Computed values

According to r2SCAN+rVV10, CuPdTe3 (C2/m) has a magnetization M of 0.0 Bohr magnetons per atom.

According to r2SCAN, Ba2AgAu6 (Cmcm) has a magnetization M of 0.0 Bohr magnetons per atom.

At the r2SCAN level, Tc3MnO8 (P2) shows a magnetization M of 0.0 Bohr magnetons per atom.

At the r2SCAN+rVV10 level, In2SiTe5 (C2) shows a magnetization M of 0.0 Bohr magnetons per atom.

According to r2SCAN+rVV10, Fe2GeS4 (P-42m) has a magnetization M of 0.0 Bohr magnetons per atom.

At the r2SCAN level, SnAu2Cs2 (I4/mmm) shows a magnetization M of 0.0 Bohr magnetons per atom.

According to r2SCAN, Ru2Ba2O7 (Ima2) has a magnetization M of 0.0 Bohr magnetons per atom.

At the r2SCAN level, GaCr2Ge (Cmcm) shows a magnetization M of 0.0 Bohr magnetons per atom.